Simulation summary

HSE12s run on Pd3Te8 (R-3), neutral Pd vacancy, 33-atom cell finished: density of states within about 0.4 eV of the Fermi energy = 0.417 states/eV per atom
DFT (LDA) run on Mg5Au6Ga (C2/m), neutral antisite gallium on the magnesium sublattice (next to 8 Au, 2 Ga and 4 Mg), 24-atom cell (remark: doubtful) finished: density of states within about 0.4 eV of the Fermi energy = 0.320 states/eV per atom